| Formula | System | Theory | Remark | Stepwise reaction energy per added molecule for a coverage increase from 0 to 0.9 molecules/nm² [eV] | Stepwise reaction energy per added molecule for a coverage increase from 0.9 to 1.8 molecules/nm² [eV] | Stepwise reaction energy per added molecule for a coverage increase from 1.8 to 2.7 molecules/nm² [eV] | Stepwise reaction energy per added molecule for a coverage increase from 2.7 to 3.6 molecules/nm² [eV] | Stepwise reaction energy per added molecule for a coverage increase from 3.6 to 4.5 molecules/nm² [eV] | Stepwise reaction energy per added molecule for a coverage increase from 4.5 to 5.4 molecules/nm² [eV] |
|---|---|---|---|---|---|---|---|---|---|
| amorphous Al2O3 surface with an OH density of 7.2 nm⁻² | inhibitor layer of ethanol (bound by EtOH + OH* → C2H5O* + H2O), 1.11 nm² supercell | ωB97M-V//r²SCAN+rVV10 | r2SCAN+rVV10 missed its lab check on layers' densities and losses; one patch of a glass that a learned potential made; the slab has a lower form | -0.25 | -0.19 | -0.16 | -0.19 | 0.00 | 0.09 |